Simulation summary

At the LDA level, the TiVC2 (110) surface (P4/mmm, #123) (8.4 Å slab) shows a density of states within about 0.2 eV of the Fermi energy of 0.319 states/eV per atom.

At the PBE level, the (110) surface of L10 NiPt (P4/mmm) (9.6 Å film) shows a density of states within about 0.2 eV of the Fermi energy of 1.573 states/eV per atom, a spin polarisation of the electronic states near the Fermi level of -56.24 % and a maximum atom-resolved spin moment of 0.815 μB.

According to r²SCAN, face-centered cubic gold has a density of states within about 0.2 eV of the Fermi energy of 0.271 states/eV per atom and an avg. Fermi velocity vF of 14.23 10⁵ m/s.

According to PBEsol, the cobalt monoboride (100) surface (Pnma, #62) (7.6 Å slab) has a density of states within about 0.2 eV of the Fermi energy of 0.665 states/eV per atom.

According to PBE, the MnP-type nickel monosilicide (110) surface (Pnma, #62) (8.4 Å slab) has a density of states within about 0.2 eV of the Fermi energy of 0.342 states/eV per atom.

At the PBEsol level, the C49 hafnium disilicide (001) surface (Cmcm, #63) (9.1 Å slab) shows a density of states within about 0.2 eV of the Fermi energy of 0.340 states/eV per atom.

According to r²SCAN, the MoGeSi (110) surface (I4mm, #107) (4.6 Å slab) has a density of states within about 0.2 eV of the Fermi energy of 0.632 states/eV per atom.

According to PBE, Ca2SrPBi (P4/mmm, #123) (remark: doubtful) has a density of states within about 0.2 eV of the Fermi energy of 0.050 states/eV per atom.

At the r²SCAN level, the (100) surface of HfMoSi (Pnma) (10.4 Å film) shows a density of states within about 0.2 eV of the Fermi energy of 0.585 states/eV per atom.

According to WC, Heusler Co2FeSi (remark: doubtful) has a density of states within about 0.2 eV of the Fermi energy of 0.885 states/eV per atom and a spin polarisation of the electronic states near the Fermi level of -57.81 %.

At the PBEsol level, the Li2ScAg2 (110) surface (C2/m, #12) (6.9 Å slab) shows a density of states within about 0.2 eV of the Fermi energy of 0.708 states/eV per atom.

At the BLYP level, KHg2 (Imma, #74) shows a density of states within about 0.2 eV of the Fermi energy of 0.519 states/eV per atom.

According to PBEsol, Ta2NbSi6 (C222, #21) has a density of states within about 0.2 eV of the Fermi energy of 0.373 states/eV per atom.

At the PBEsol level, the fcc copper (110) surface (8.9 Å slab) shows a density of states within about 0.2 eV of the Fermi energy of 0.288 states/eV per atom.

At the r²SCAN level, Li2AuGa (F-43m, #216) shows a density of states within about 0.2 eV of the Fermi energy of 0.282 states/eV per atom and an avg. Fermi velocity vF of 10.87 10⁵ m/s.

According to rev-vdW-DF2, the (001) surface of tetragonal WSi2 (I4/mmm) (7.8 Å film) has a density of states within about 0.2 eV of the Fermi energy of 0.569 states/eV per atom.

At the PBEsol level, B20 manganese silicide (P213, #198) shows a density of states within about 0.2 eV of the Fermi energy of 0.678 states/eV per atom, a spin polarisation of the electronic states near the Fermi level of -38.28 % and a maximum atom-resolved spin moment of 0.963 μB. Experiment gives MnSi (P213) an ordered moment of 0.4 μB (B20, for Mn, approximate, low-temperature helical phase).

At the PBE level, the Ir2Pd3 (001) surface (Immm, #71) (20.3 Å slab) shows a density of states within about 0.2 eV of the Fermi energy of 1.427 states/eV per atom.

According to PBE, AlB2-type CaGa2 has a density of states within about 0.2 eV of the Fermi energy of 0.488 states/eV per atom and an avg. Fermi velocity vF of 5.731 10⁵ m/s.

According to r2SCAN+SOC, ordered Sn0.5Ge0.5 (Pmma, #51) has a density of states within about 0.2 eV of the Fermi energy of 0.059 states/eV per atom.

According to LDA, the beta-zirconium monosilicide (001) surface (Cmcm, #63) (9.4 Å slab) (remark: doubtful) has a density of states within about 0.2 eV of the Fermi energy of 0.330 states/eV per atom.

According to PBE+D3(BJ), a sheet of TiMo3Te8 (Pm) (1 layer) has a density of states within about 0.2 eV of the Fermi energy of 0.431 states/eV per atom.

According to rev-vdW-DF2, a (010) film of PbGeO4 (about 10 Å thick ({110} on the underlying tetragonal axes), with Se for the outermost O) (remark: doubtful: the cell isn't fully relaxed) has a density of states within about 0.2 eV of the Fermi energy of 0.344 states/eV per atom.

According to PBE, a (110)-cut slab of Ti2HgSn (film thickness ca. 7 Å, Miller indices {101} referred to the underlying tetragonal lattice) has a density of states within about 0.2 eV of the Fermi energy of 1.316 states/eV per atom.